Computed values

When the hafnium cobalt arsenide HfCoAs (Pnma) is calculated with r2SCAN meta-GGA, the elastic constant (C11) is 303 GPa, the elastic constant (C12) is 137 GPa, the elastic constant (C13) is 126 GPa, the elastic constant (C22) is 304 GPa, the elastic constant (C23) is 146 GPa and the elastic constant (C33) is 319 GPa.
We ran r2SCAN meta-GGA on the lithium scandium plutonium selenide Li₄Sc₃PuSe₈ (R3̄m) and found that its net moment is 0.31 μB/atom.
We ran r2SCAN+rVV10 on RbCuIrBr6 (C2) and found that its field gradient Vzz (Rb) is -3.82 ×10²¹ V/m², its field gradient's asymmetry (Rb) is 0.09, its quadrupole coupling size (Rb) is 12.3 MHz, its highest NQR line (Rb) is 6.17 MHz, its field gradient Vzz (Cu) is 16.3 ×10²¹ V/m² and its field gradient's asymmetry (Cu) is 0.05.
When the Sr-Pt-Ga compound SrPtGa₃ (Cmcm) is calculated with r2SCAN meta-GGA, the nearest neighbours (Pt–Ga) is 2.49 Å and the nearest neighbours (Sr–Ga) is 3.23 Å.
When NbMoSi4 (P2) is calculated with r2SCAN meta-GGA, the elastic constant (C11) is 403 GPa, the elastic constant (C12) is 102 GPa, the elastic constant (C13) is 71.7 GPa, the elastic constant (C22) is 461 GPa, the elastic constant (C23) is 110 GPa and the elastic constant (C33) is 385 GPa.
We ran r2SCAN meta-GGA on the Sr-Ca-Cu compound Sr₂CaCu₂ (P4/mbm) and found that its bulk modulus is 28 GPa.
When the strontium ruthenium iridium boride SrRuIrB₂ (I4̄m2) is calculated with r2SCAN meta-GGA, the electrons per atom (filled shells, Ru 4d) is 7.4, the band centre from the Fermi level (filled shells, Ru 4d) is -2.90 eV, the electrons per atom (filled shells, Ir 5d) is 7.9, the band centre from the Fermi level (filled shells, Ir 5d) is -3.75 eV, the electrons per atom (filled shells, B 2p) is 2.4 and the band centre from the Fermi level (filled shells, B 2p) is -3.97 eV.
When the Ca-Zn-Sn compound CaZn₂Sn₂ (C2/m) is calculated with r2SCAN meta-GGA, the volume is 23.5 Å³/atom.
When ZnIr₂RuMg₂Y₃ (Amm2) is calculated with r2SCAN meta-GGA, the unscreened plasma energy of free electrons is 2.94 eV, the least unscreened plasma energy over polarisations is 2.74 eV, the lowest plasmon is 13.44 eV, the plasmonic quality −ε1/ε2 at 633 nm is 0.03, the sunlight absorbed by an opaque piece is 40 % and the daylight through a 10 nm film is 18 %.
We ran r2SCAN meta-GGA on Tb3Co2Ge4 (C2/m) and found that its electrons per atom (filled shells, Ge 4p) is 2.9 and its band centre from the Fermi level (filled shells, Ge 4p) is -3.00 eV.
We ran r2SCAN meta-GGA on Na2LiBe2F7 (P-421m) and found that its field gradient Vzz (Na) is -0.71 ×10²¹ V/m², its field gradient's asymmetry (Na) is 0.40, its quadrupole coupling size (Na) is 1.79 MHz, its highest NQR line (Na) is 0.916 MHz, its field gradient Vzz (Li) is 0.029 ×10²¹ V/m² and its field gradient's asymmetry (Li) is 0.00.
When the Y-Mg-Ag compound YMg₆Ag₆ (Immm) is calculated with r2SCAN meta-GGA, the states at the Fermi level per eV per atom of its element (Y 4d) is 1.71 and the states at the Fermi level per eV per atom of its element (Ag 4d) is 0.039.